Computed values

Sn4Ni2Co (R-3m, no. 166)
functional: DFT-r2SCAN
ω_p: 3.70 eV
√⟨v_F²⟩: 4.84 ×10⁵ m/s
interconnect figure of merit ρλ: 19.4 ×10⁻¹⁶ Ω m²
lowest plasma frequency ω_p: 2.10 eV
ħω_p (max): 4.29 eV
best-axis ρλ: 14.9 ×10⁻¹⁶ Ω m²

NiTmGe3 (Cmmm, no. 65)
functional: DFT-r2SCAN
ω_p: 4.23 eV
√⟨v_F²⟩: 7.05 ×10⁵ m/s
interconnect figure of merit ρλ: 20.9 ×10⁻¹⁶ Ω m²
lowest plasma frequency ω_p: 2.59 eV
ħω_p (max): 4.94 eV
best-axis ρλ: 15.4 ×10⁻¹⁶ Ω m²